ωB97X-D3(BJ) run on gaseous InMe2Br⁻, doublet, anion of: bromodimethylindium finished: zero-point vibrational energy (ZPVE) = 1.909 eV
RPBE//rev-vdW-DF2 run on the reaction (CH3)2NNH2* → CH3N(CH3)NH* + H* on N-terminated ε-TaN(10-11) (remark: not checked against measurements) finished: reaction energy at infinite separation of the adsorbed species = -1.14 eV
r2SCAN+rVV10 run on rutile TiO2 with 1 Dy for Ti and 1 F for O in 8 formula units, lowest arrangement found, stress-free, space group Cm, the ideal rutile cell's axes a ≤ b (remark: this method missed its lab check; undoped rutile TiO2 comes out much too soft) finished: soft-mode frequency along the a axis = 177 1/cm, soft-mode frequency along the b axis = 177 1/cm, soft-mode frequency along the c axis = 115 1/cm, a-axis soft-mode contribution normalized to the a-axis ionic dielectric constant = 0.59, ratio of the soft-mode dielectric strength to the ionic permittivity along b = 0.59, relative contribution of the soft mode to the lattice dielectric constant along c = 0.23
HSE06 ΔSCF on r2SCAN geometries run on a-InGaZnO₄, O atom (neighbours Ga at 1.83 Å (which has 4 O), Zn at 1.98 Å (5 O), In at 2.04 Å (5 O)), non-defective cell, melt-quench realization 3 (remark: not checked against measurements; a learned potential made the glass) finished: XPS chemical shift ΔE_b of the O 1s level relative to its mean in the defect-free film = 0.00 eV
ωB97M(2)//PBE0-D3(BJ) run on gas-phase reaction Sb(NHMe)3 → Sb(NHMe)2 + NHMe (remark: not checked against measurements) finished: bond dissociation enthalpy at 298 K = 264.9 kJ/mol
scalar-relativistic CCSD(T) run on Ti + Ti system (two neutral atoms in free space), ΔE = E_pair − ΣE_atom, lowest electronic state identified (remark: not checked against measurements) finished: interaction energy ΔE_int at 1.2 Å = 24.04 eV, interaction energy ΔE_int at 1.3 Å = 13.59 eV, interaction energy ΔE_int at 1.4 Å = 7.108 eV, interaction energy ΔE_int at 1.6 Å = 0.931 eV, interaction energy ΔE_int at 1.8 Å = -0.851 eV
r2SCAN+rVV10 run on silanol-terminated SiO₂ (α-cristobalite, (101) face) with 4.9 single ≡Si–OH sites per nm², Hf atom (in C8H13HfO; bonded to O and 6 C, and to O of the surface) of the adsorbed product of the step O-H* + Hf(MeCp)2Me(OMe) → O-Hf(MeCp)Me(OMe)* + MeCpH, areal coverage of 0.61 per square nanometer (remark: the product may have lower forms) finished: d(Hf–O) = 1.94 Å, shortest Hf-C bond distance = 2.21 Å, longest Hf–C bond length = 2.52 Å, Hf(adsorbate)-O(surface) bond distance = 1.95 Å, height above the topmost non-hydrogen atom of the adsorbate-free surface = 1.6 Å
transition-state theory on optB88-vdW//r2SCAN+rVV10 run on bare W(110), reaction Mo(cht)(CO)3 → Mo(cht)(CO)3* (between the inhibitors; Mo(cht)(CO)3 = tricarbonyl(cycloheptatriene)molybdenum) at a full inhibitor layer of 3-hexyne (bound by hexyne → C6H9* + ½ H2; 3.4 per nm²), less one molecule per cell,, 1.48 nm² cell, gas at 10 Pa (remark: not checked against measurements; from a constrained structure, not a true saddle; the top may be a constrained point on the way into the layer; with estimated vibrations) finished: Arrhenius activation energy of the surface reaction starting from the adsorbed state at 250 °C = 0.71 eV, lg(k/s⁻¹) for the reaction starting from the adsorbed state, 250 °C = 6.7, log k_b (base 10, backward reaction, s⁻¹) at 250 °C = -12.6, log10 of the reaction probability at 250 °C = -5.1